Calculated properties

## La2Ni5Ga4 (Fmmm)
r²SCAN results
number of electrons in occupied 5d states per La atom: 2.2
occupied La 5d band center relative to the Fermi level: -2.71 eV
number of electrons in occupied 4f states per La atom: 0.2
occupied La 4f band center relative to the Fermi level: -1.84 eV
number of electrons in occupied 3d states per Ni atom: 8.9
occupied Ni 3d band center relative to the Fermi level: -2.02 eV